First-principles data

Calculations on spinel Ni2GeO4 (at 7.5 GPa) with DD-r²SCANH yield a magnetic moment of 0.57 μB per atom.
With r²SCAN, we obtain for Al3Ni3PtCo (#38) ((010) biaxial strain, ε = +1.5%) a density of states within about 0.2 eV of the Fermi level of 0.596 states/eV per atom, an energy relative to the unstrained cell of 5.963 meV/atom and a mean in-plane stress, positive in tension of 5.172 GPa.
Calculations on SbGaO3 (#62) (with the lattice vectors of SbInO3) with HSE06+BSE yield a reflectance at 589 nm of 19.45 % and a refractive index at 589 nm of 2.578.
With HSE06, we obtain for Ga2Cu3Pt3 (#47) a lowest optical phonon at the zone centre (negative if imaginary) of 67.36 cm⁻¹.